Calculated properties

InSc₂ in No. 194, +1% equibiaxial strain in (112̄0), other strain components zero; PBEsol; mean nearest-neighbour distance: 2.973 Å; smallest first-neighbour distance of scandium: 2.893 Å; maximum distance from Sc to its first-shell neighbors: 3.314 Å
Ge₃Si₈C in No. 8, ε_[100] = -1.5%, uniaxial; PBEsol; atomic volume: 19.6 Å3/atom